When the reaction W-O + HCl → W-Cl + H-O of one molecule with one W-O bond in amorphous WO3 network (at one 1.81 Å bond picked as typical, with the attacked W bonded to 4 O, and the leaving O to 2 W at an angle of 124° to the bond, with the molecule beside it, before it reacts) is calculated with r2SCAN+rVV10 (remark: a learned potential made the glass; its cells are open ones, with large voids), the Bader effective charge of the W being attacked is 2.90 e, the Bader charge on the leaving O atom is -1.08 e, the atoms-in-molecules (AIM) net charge of the molecule's chlorine is -0.37 e and the Bader charge q(H) of the transferred atom is 0.37 e.